| Formula | Theory | Remark | Result |
|---|---|---|---|
| a single W adatom on one layer of pseudomorphic Pd on Cu(100) | r2SCAN+rVV10 | not checked against measurements; a lower site may have been missed; the adatom is metastable, as it's lower once it enters or rearranges the surface; the adatom is partly embedded, or the surface buckles under it; probably depends on the cell's size; the added element's arrangement is assumed | surface migration energy by the hopping mechanism, easiest direction 0.428 eV; exchange-mechanism migration barrier of the adatom at the surface 0.464 eV |
| adsorbed W monomer on compressively strained Al(111) (3%, biaxial) | PBEsol | not checked against measurements; the adatom is metastable, as it's lower once it enters or rearranges the surface | surface migration energy by the hopping mechanism, easiest direction 0.615 eV |
| isolated Cu adatom on Au(111) under 1.5% biaxial tensile strain | r2SCAN+rVV10 | not checked against measurements | surface migration energy by the hopping mechanism, easiest direction 0.117 eV; exchange-mechanism migration barrier of the adatom at the surface 0.702 eV |
| Mg adatom on Pt(111) | r2SCAN+rVV10 | this method missed its lab check on barriers; the program warned about an electronic state | surface migration energy by the hopping mechanism, easiest direction 0.145 eV |